Task: estimate the PET-MAD (on structures that it relaxed, not DFT) result for V$_3$Zn$_2$Ga$_2$Al$_5$(113) (P4/mmm, No. 123).
Answer: barrier to splitting gaseous H2 by a learned potential, which relaxed the structures 0.00 eV and barrier to splitting adsorbed H2 by a learned potential, which relaxed the structures 0.20 eV

Q: What does PET-MAD (on structures that it relaxed, not DFT) give for LaNiGe$_2$(131) (Cmcm, No. 63)?
A: The barrier to splitting gaseous H2 by a learned potential, which relaxed the structures is 0.00 eV and the barrier to splitting adsorbed H2 by a learned potential, which relaxed the structures is 0.19 eV.